Computed values

Cl⁻ + Nb channel in DEA to gaseous NbCl; B2GP-PLYP-D3(BJ)//ωB97X-D3(BJ) (remark: not checked against measurements); 0 K thermochemical threshold energy: 1.07 eV
Br atom elimination from ReO3Br upon gas-phase electron capture to leave the ReO3⁻ anion; ωB97M-V//ωB97X-D3(BJ) (remark: not checked against measurements); 0 K thermochemical threshold energy: -0.21 eV